First-principles data

According to PBE, a neutral Zn vacancy defect in Mg2ZnO3 [Immm] (vs. pure elements, 30 atoms/cell) has an E_form of 4.54 eV.

According to r²SCAN+rVV10, a sheet of GeSb2Se2Te2 [R3m] (2 layers) (remark: doubtful) has a work function φ of 5.30 eV.